Calculated properties

compound & symmetry & theory & volume [Å^3/atom] \\
\hline
AcScIrO6 & P312 & r2SCAN meta-GGA & 14.6 \\
Sc2GaP & Cmcm & r2SCAN meta-GGA & 19.5 \\